Compound & System & Theory & Remark & Thermodynamic transition level ε(+2/0) relative to the 4H-SiC valence band maximum [eV] \\
\hline
Si vacancy with added 2 H near the interface of SiO2 on the polar faces of 4H-SiC & 0.7 Å into the 4H-SiC from interface 1, the Si face, (0001), of 4H-SiC against SiO2 & HSE06 & one site in one model; one charge is only metastable; the passivant doesn't stay bonded at the defect; the defect moves or rebonds away from this site; includes a wider rearrangement of the stack; its depth differs with its charge; a broken-symmetry spin state; this method missed its lab check & -0.45 \\